First-principles data

| crystal | symmetry | method | result |
|---|---|---|---|
| Ti5Pt6Al | Cmmm | r2SCAN | field gradient Vzz (Al) 0.80 ×10²¹ V/m²; field gradient's asymmetry (Al) 0.27; quadrupole coupling size (Al) 2.83 MHz; highest NQR line (Al) 0.837 MHz |
| Pd9 Sn2 Ta1 | P4/mmm | r2SCAN | field gradient Vzz (Ta) 1.13 ×10²¹ V/m²; field gradient's asymmetry (Ta) 0.00; quadrupole coupling size (Ta) 86.3 MHz; highest NQR line (Ta) 18.5 MHz; field gradient Vzz (Sn) 0.59 ×10²¹ V/m²; field gradient's asymmetry (Sn) 0.00 |
| Bi1 Cd1 Cl6 Fr1 | P312 | r2SCAN+rVV10 | field gradient Vzz (Fr) -11.7 ×10²¹ V/m²; field gradient's asymmetry (Fr) 0.00; field gradient Vzz (Bi) 0.74 ×10²¹ V/m²; field gradient's asymmetry (Bi) 0.00; quadrupole coupling size (Bi) 7.59 MHz; highest NQR line (Bi) 1.27 MHz |
| CdRhNpO6 | P-31c | r2SCAN | field gradient Vzz (Cd) 2.46 ×10²¹ V/m²; field gradient's asymmetry (Cd) 0.69; field gradient Vzz (Rh) -14.6 ×10²¹ V/m²; field gradient's asymmetry (Rh) 0.07; field gradient Vzz (O) 7.92 ×10²¹ V/m²; field gradient's asymmetry (O) 0.90 |
| Br1 N1 Pa1 | R-3m | r2SCAN+rVV10 | field gradient Vzz (N) -0.38 ×10²¹ V/m²; field gradient's asymmetry (N) 0.00; quadrupole coupling size (N) 0.187 MHz; highest NQR line (N) 0.140 MHz; field gradient Vzz (Br) 3.30 ×10²¹ V/m²; field gradient's asymmetry (Br) 0.00 |
| Ni5 Sb1 Sn1 | P4/mmm | r2SCAN | field gradient Vzz (Sn) -3.70 ×10²¹ V/m²; field gradient's asymmetry (Sn) 0.00; field gradient Vzz (Sb) -3.83 ×10²¹ V/m²; field gradient's asymmetry (Sb) 0.00; quadrupole coupling size (Sb) 50.2 MHz; highest NQR line (Sb) 15.1 MHz |
| Ba2Cu2Zn3 | C2/m | r2SCAN | field gradient Vzz (Ba) -18.4 ×10²¹ V/m²; field gradient's asymmetry (Ba) 0.50; quadrupole coupling size (Ba) 105 MHz; highest NQR line (Ba) 54.7 MHz; field gradient Vzz (Cu) 4.83 ×10²¹ V/m²; field gradient's asymmetry (Cu) 0.35 |
| Sc1 Te5 | Cm | r2SCAN+rVV10 | field gradient Vzz (Sc) 1.03 ×10²¹ V/m²; field gradient's asymmetry (Sc) 0.97; quadrupole coupling size (Sc) 5.48 MHz; highest NQR line (Sc) 1.06 MHz |
| Al5 Mn1 | I4/mcm | r2SCAN | field gradient Vzz (Mn) 0.40 ×10²¹ V/m²; field gradient's asymmetry (Mn) 0.00; quadrupole coupling size (Mn) 3.16 MHz; highest NQR line (Mn) 0.949 MHz |
| La4FeSb2S10 | Pbcm | r2SCAN | field gradient Vzz (Fe) 14.6 ×10²¹ V/m²; field gradient's asymmetry (Fe) 0.50 |
| ErCo4B4 | P42/nmc | r2SCAN | field gradient Vzz (Co) -1.91 ×10²¹ V/m²; field gradient's asymmetry (Co) 0.35; quadrupole coupling size (Co) 19.4 MHz; highest NQR line (Co) 4.11 MHz; field gradient Vzz (B) -0.55 ×10²¹ V/m²; field gradient's asymmetry (B) 0.45 |
| Hf1 Po1 S1 | P3m1 | r2SCAN+rVV10 | field gradient Vzz (S) -0.45 ×10²¹ V/m²; field gradient's asymmetry (S) 0.00; quadrupole coupling size (S) 0.758 MHz; highest NQR line (S) 0.379 MHz |